Simulation summary

With r²SCAN, we obtain for an O atom (bonded to 3 In; 2.50 Å from the defect) at interstitial H (charge -1; as H on metal; nearest metals In at 1.8 Å, In at 2.0 Å, In at 3.1 Å, In at 3.2 Å and In at 3.2 Å) in amorphous In2O3 (remark: not checked against measurements; a learned potential made the glass; usually not the lowest form at this charge; without the cell's charged background, about 0.2 eV higher per unit of positive charge; with the core hole its sign may differ) an initial-state oxygen 1s core-electron binding energy minus its mean value in the film without defects of -0.25 eV and an initial-state ΔBE(O 1s) vs. the same atom without the defect of -0.60 eV. With r²SCAN, we obtain for an O atom (bonded to 2 Ga and 1 Zn; 3.10 Å from the defect) at an O vacancy holding one H (charge +1; as H on metal; the missing O was bonded to 1 Ga and 2 Zn; nearest metals Zn at 1.6 Å, Zn at 1.9 Å, Ga at 2.8 Å, Ga at 3.2 Å and Ga at 3.4 Å) in amorphous ternary oxide containing gallium and zinc in a mole ratio of 1 to 1 (remark: not checked against measurements; a learned potential made the glass; includes a lasting rearrangement of the glass; without the cell's charged background, about 0.2 eV higher per unit of positive charge; with the core hole its sign may differ) an initial-state oxygen 1s core-electron binding energy minus its mean value in the film without defects of 0.00 eV and an initial-state ΔBE(O 1s) vs. the same atom without the defect of -0.10 eV. With r²SCAN, we obtain for an O atom (bonded to 1 In and 2 Ga; 3.00 Å from the defect) at an O vacancy (charge 0; the missing O was bonded to 1 In and 2 Ga; nearest metals Ga at 1.3 Å, Ga at 1.8 Å, In at 2.4 Å, Ga at 3.3 Å and Ga at 3.6 Å) in amorphous In-Ga oxide (In:Ga = 1:5) (remark: not checked against measurements; a learned potential made the glass; with the core hole its sign may differ) an initial-state oxygen 1s core-electron binding energy minus its mean value in the film without defects of -0.16 eV and an initial-state ΔBE(O 1s) vs. the same atom without the defect of 0.17 eV. With r²SCAN, we obtain for an O atom (bonded to 1 In and 2 Ga; 2.99 Å from the defect) at an O vacancy holding two H (charge 0; as two H on metals; the missing O was bonded to 1 In and 2 Ga; nearest metals Ga at 2.1 Å, In at 2.1 Å, Ga at 2.4 Å, Ga at 3.2 Å and In at 3.7 Å) in amorphous In-Ga-Zn oxide (In:Ga:Zn = 3:2:1) (remark: not checked against measurements; a learned potential made the glass; with the core hole its sign may differ) an initial-state oxygen 1s core-electron binding energy minus its mean value in the film without defects of 0.16 eV and an initial-state ΔBE(O 1s) vs. the same atom without the defect of 0.18 eV. With r²SCAN, we obtain for an O atom (bonded to 2 In and 1 Ga; 2.72 Å from the defect) at an O vacancy holding one H (charge -1; as H on metal; the missing O was bonded to 2 In and 2 Ga; nearest metals In at 1.9 Å, Ga at 1.9 Å, Ga at 2.1 Å, In at 2.6 Å and Ga at 3.5 Å) in amorphous ternary oxide containing indium and gallium in a mole ratio of 2 to 1 (remark: not checked against measurements; a learned potential made the glass; metals trap two of the electrons, and in HSE06 such forms are almost never as stable as charge +1; without the cell's charged background, about 0.2 eV higher per unit of positive charge; with the core hole its sign may differ) an initial-state oxygen 1s core-electron binding energy minus its mean value in the film without defects of -0.09 eV and an initial-state ΔBE(O 1s) vs. the same atom without the defect of -0.37 eV. With r²SCAN, we obtain for an O atom (of a hydroxyl; neighbours Zn at 2.02 Å (which has 4 O), In at 2.15 Å (6 O), In at 2.26 Å (6 O); H at 1.003 Å; 1.0 Å from the defect) at interstitial H (charge +1; as a hydroxyl; nearest metals Zn at 2.2 Å, Zn at 2.5 Å, In at 2.6 Å, In at 2.6 Å and In at 2.8 Å) in amorphous ternary oxide containing indium and zinc in a mole ratio of 1 to 2 (remark: not checked against measurements; a learned potential made the glass; without the cell's charged background, about 0.2 eV higher per unit of positive charge; with the core hole its sign may differ) an initial-state oxygen 1s core-electron binding energy minus its mean value in the film without defects of 0.49 eV and an initial-state ΔBE(O 1s) vs. the same atom without the defect of 1.55 eV. Calculations on an O atom (bonded to 2 Ga and 1 Zn; 3.75 Å from the defect) at an O vacancy holding one H (charge +1; as H on metal; the missing O was bonded to 1 In and 2 Zn; nearest metals Zn at 1.9 Å, Zn at 1.9 Å, In at 2.8 Å, Ga at 3.2 Å and Ga at 3.4 Å) in amorphous In-Ga-Zn oxide (In:Ga:Zn = 1:1:2) with r²SCAN (remark: not checked against measurements; a learned potential made the glass; without the cell's charged background, about 0.2 eV higher per unit of positive charge; with the core hole its sign may differ) yield an initial-state oxygen 1s core-electron binding energy minus its mean value in the film without defects of 0.15 eV and an initial-state ΔBE(O 1s) vs. the same atom without the defect of -0.08 eV. Calculations on an O atom (bonded to 2 Ga and 1 Zn; 3.54 Å from the defect) at interstitial H (charge -1; as H on metal; nearest metals Zn at 1.7 Å, Zn at 1.7 Å, Zn at 2.6 Å, Ga at 2.7 Å and Zn at 2.7 Å) in amorphous ternary oxide containing gallium and zinc in a mole ratio of 1 to 2 with r²SCAN (remark: not checked against measurements; a learned potential made the glass; usually not the lowest form at this charge; without the cell's charged background, about 0.2 eV higher per unit of positive charge; with the core hole its sign may differ) yield an initial-state oxygen 1s core-electron binding energy minus its mean value in the film without defects of 0.07 eV and an initial-state ΔBE(O 1s) vs. the same atom without the defect of -0.04 eV. With r²SCAN, we obtain for an O atom (bonded to 4 In; to 3 In without the defect; 3.42 Å from the defect) at interstitial H (charge -1; as a hydroxyl; nearest metals Zn at 2.4 Å, In at 2.6 Å, In at 2.6 Å, In at 2.7 Å and In at 2.9 Å) in amorphous ternary oxide containing indium and zinc in a mole ratio of 5 to 1 (remark: not checked against measurements; a learned potential made the glass; metals trap two of the electrons, and in HSE06 such forms are almost never as stable as charge +1; includes a lasting rearrangement of the glass; without the cell's charged background, about 0.2 eV higher per unit of positive charge; with the core hole its sign may differ) an initial-state oxygen 1s core-electron binding energy minus its mean value in the film without defects of 0.17 eV and an initial-state ΔBE(O 1s) vs. the same atom without the defect of -0.04 eV. With r²SCAN, we obtain for an O atom (bonded to 1 In and 3 Zn; 3.47 Å from the defect) at an O vacancy (charge +2; the missing O was bonded to 4 Zn; nearest metals Zn at 1.5 Å, Zn at 1.9 Å, Zn at 2.8 Å, Zn at 2.9 Å and Zn at 3.0 Å) in amorphous In-Zn oxide (In:Zn = 1:3) (remark: not checked against measurements; a learned potential made the glass; includes a lasting rearrangement of the glass; without the cell's charged background, about 0.2 eV higher per unit of positive charge; with the core hole its sign may differ) an initial-state oxygen 1s core-electron binding energy minus its mean value in the film without defects of 0.00 eV and an initial-state ΔBE(O 1s) vs. the same atom without the defect of -0.23 eV. With r²SCAN, we obtain for an O atom (bonded to 1 In, 1 Ga and 1 Zn; 3.78 Å from the defect) at an O vacancy holding two H (charge 0; as two H on metals; the missing O was bonded to 3 In and 1 Zn; nearest metals Zn at 2.3 Å, In at 2.3 Å, In at 2.4 Å, In at 2.5 Å and In at 3.0 Å) in amorphous InGaZnO_x (In/Ga/Zn molar ratio 1/3/6) (remark: not checked against measurements; a learned potential made the glass; with the core hole its sign may differ) an initial-state oxygen 1s core-electron binding energy minus its mean value in the film without defects of 0.28 eV and an initial-state ΔBE(O 1s) vs. the same atom without the defect of 0.03 eV. With r²SCAN, we obtain for an O atom (bonded to 1 In and 2 Ga; to 2 Ga and 1 Zn without the defect; 2.61 Å from the defect) at an O vacancy holding two H (charge 0; as two H on metals; the missing O was bonded to 2 In, 1 Ga and 1 Zn; nearest metals In at 2.0 Å, Ga at 2.3 Å, Zn at 2.6 Å, In at 2.6 Å and Zn at 3.5 Å) in a-InGaZnO4 (low density, 4.75 g/cc) (remark: not checked against measurements; a learned potential made the glass; includes a lasting rearrangement of the glass; with the core hole its sign may differ) an initial-state oxygen 1s core-electron binding energy minus its mean value in the film without defects of 0.10 eV and an initial-state ΔBE(O 1s) vs. the same atom without the defect of -0.41 eV.